r2SCAN+U run on Cu3Ba2O4Cl2 [I4/mmm, #139] finished: magnetisation = 0.055 T
r2SCAN+U run on trirutile MoCr2O6 finished: electron effective mass = 1.40 m_e
r2SCAN+rVV10 run on C12H15NO2 [P2_1, #4] finished: volume = 8.1 Å³/atom
r2SCAN+rVV10 run on MoSbOF9 [P2_1/c, #14] finished: electron density of states mass = 21 m_e, effective density of conduction states at 300 K = 2.4e+21 per cm³, distance to the next conduction band = 0.00 eV, hole density of states mass = 28 m_e, effective density of valence states at 300 K = 3.8e+21 per cm³, distance to the next valence band = 0.00 eV
r2SCAN+rVV10 shifted to the HSE06 gap run on AgCs5O2Se [P4/mmm, #123] finished: refractive index at long wavelengths = 1.86, electronic permittivity = 3.47, refractive index at 589 nm = 1.95, birefringence at long wavelengths = 0.057, birefringence at 589 nm = 0.080, onset of direct absorption at 1 per μm = 2.99 eV
r²SCAN run on InHfCo2 [Fm-3m, #225] finished: sizes of spin moments (with spin-orbit coupling, Co) = 1.37 μB
r²SCAN run on FeMo2V3 [P4/mmm, #123] finished: electrons per atom (filled shells, V 3d) = 3.9, band centre from the Fermi level (filled shells, V 3d) = -1.90 eV, electrons per atom (filled shells, Mo 4d) = 5.4, band centre from the Fermi level (filled shells, Mo 4d) = -2.33 eV, electrons per atom (filled shells, Fe 3d) = 6.7, band centre from the Fermi level (filled shells, Fe 3d) = -2.87 eV
r²SCAN run on Mg9Y2Ba [R-3m, #166] finished: plasma frequency = 3.20 eV, rms Fermi velocity = 3.73 ×10⁵ m/s, resistivity times mean free path = 19.6 ×10⁻¹⁶ Ω m², lowest plasma frequency = 3.13 eV, highest plasma frequency = 3.34 eV, resistivity times mean free path along best axis = 19.2 ×10⁻¹⁶ Ω m²
r2SCAN with spin–orbit coupling run on Fr3IBr2 [P-3m1, #164] finished: r2SCAN gap with the coupling = 3.80 eV
r²SCAN run on ZrLuF7 [P2_1, #4] finished: theoretical band gap = 6.50 eV
r²SCAN run on Ru5MoSc4 [P4/mmm, #123] finished: interband ε2 (0.5 eV) = 61, interband ε2 (0.75 eV) = 28, interband ε2 (1 eV) = 27, interband ε2 (1.25 eV) = 36, interband ε2 (1.5 eV) = 22, interband ε2 (2 eV) = 21
r2SCAN+rVV10 run on Ba2HOI [C2/m, #12] finished: electron mass (at 5° from c) = 0.57 m_e, electron mass (along b) = 2.1 m_e, electron mass (at 5° from the normal to the bc plane) = 2.5 m_e
r2SCAN+rVV10 run on CuBiSrSe3 [P2_1/m, #11] finished: shear modulus = 25.2 GPa, Young's modulus = 64.6 GPa, Poisson ratio = 0.28, density = 6.34 g/cm³, hydrostatic bulk modulus = 48.2 GPa, universal anisotropy index = 0.70
r2SCAN+rVV10 run on Bi3Mg [Imm2, #44] finished: mean Bader charge (Mg) = 1.48 e, mean Bader charge (Bi) = -0.49 e
r²SCAN run on Ga7Ag5Ba [Imm2, #44] finished: unscreened plasma energy of free electrons = 4.50 eV, least unscreened plasma energy over polarisations = 3.99 eV, lowest plasmon = 11.40 eV, plasmonic quality −ε1/ε2 at 633 nm = 0.58, sunlight absorbed by an opaque piece = 28 %, daylight through a 10 nm film = 17 %
r²SCAN run on InCo5 [Cmmm, #65] finished: interband ε2 (0.5 eV) = 57, interband ε2 (0.75 eV) = 34, interband ε2 (1 eV) = 26, interband ε2 (1.25 eV) = 19, interband ε2 (1.5 eV) = 20, interband ε2 (2 eV) = 15